DFT results

Crystal & Symmetry & Method & Cell volume per atom [Å³/atom] \\
\hline
CuRu$_3$ & P4/mmm & SevenNet-l3i5 (machine-learned potential) & 13.6 \\